DFT results

Task: estimate the LDA result for full-Heusler TaFe2Al (space group Fm-3m) (at 4 GPa).
Answer: calculated bandgap energy 0.25 eV

Task: estimate the sX-LDA result for AlB2N2P (space group I-4m2) (+3% uniaxial strain along [110], other dimensions held).
Answer: calculated bandgap energy 1.74 eV

Q: What does optPBE-vdW give for Hf8Co2MgAg (space group I4/mmm)?
A: The calculated bandgap energy is 0.00 eV.

Task: estimate the PBEsol+SOC result for RuAgO4 (space group I-4).
Answer: calculated bandgap energy 0.00 eV